Calculated properties

Crystal & Space group & System & Functional & Remark & Formation energy [eV] \\
\hline
GaAl2NAs2 & Imm2 & neutral Ga vacancy, 30-atom cell, from the pure elements & SCAN & doubtful: it includes the strain energy of another functional's geometry & 2.82 \\
CuAu-ordered InGaSb2 & P-4m2 & neutral Ga-on-Sb antisite, 32-atom cell, from the pure elements & DFT-PBEsol & doubtful & 0.79 \\